Computed values

## BaBiN3 (Pm-3m)
r²SCAN results
ν_H: 0.338
v_L (polycrystal): 4.346 km s⁻¹
isotropic aggregate V_S: 2.152 km s⁻¹
Debye temperature from elastic wave velocities: 280.9 K